Calculated properties

With LDA, we obtain for monoclinic Sn₄Ni₃(0 0 1) surface [C2/m, No. 12] (d_slab = 5.0 Å) an average nearest-neighbor distance of 2.503 angstrom, a vertical distance between the film's topmost and bottommost nuclei of 2.946 angstrom and a minimum distance between any two atoms of 2.483 angstrom.